Computed values

[ωB97X-D3(BJ)] gas-phase protolysis Pt(CH3)3Cp + CH3OH → Pt(CH3O)(CH3)2Cp + CH4: distance between the Pt and C atoms of the reacting bond in the first reactant = 2.05 angstrom, Mayer bond index for the Pt-C bond that reacts in the first reactant = 0.94, Hirshfeld charge of Pt in the first reactant = 0.49 e, internuclear distance of the reacting H–O bond in the second reactant = 0.96 angstrom, Mayer bond order (MBO) of the reactive H–O bond in the second reactant = 0.98
[ωB97X-D3(BJ)] transition state of the gas-phase silylation Pt(CH3)2(cod) + SiH4 → Pt(SiH3)(CH3)(cod) + CH4, singlet path, step 2 of 2; cod: 1,5-cyclooctadiene: scissile Pt–C bond distance = 2.26 angstrom, Pt-C MBO (bond broken on reaction) = 0.52, scissile H–Si bond distance = 2.84 angstrom, H-Si MBO (bond broken on reaction) = 0.04, Pt-Si bond distance (bond that forms during the reaction) = 2.38 angstrom, Pt-Si Mayer bond order (bond formed by the reaction) = 0.80
[ωB97X-D3(BJ)] transition state of the gas-phase silylation Pt(CH3)2(cod) + Si2H6 → Pt(SiH3)(CH3)(cod) + SiH3CH3, singlet path, step 1 of 2; cod: 1,5-cyclooctadiene: scissile Pt–C bond distance = 2.13 angstrom, Pt-C MBO (bond broken on reaction) = 0.92, breaking Si–Si bond length = 2.37 angstrom, Si–Si Mayer bond order (breaking bond) = 0.88, Pt-Si bond distance (bond that forms during the reaction) = 2.86 angstrom, Pt-Si Mayer bond order (bond formed by the reaction) = 0.19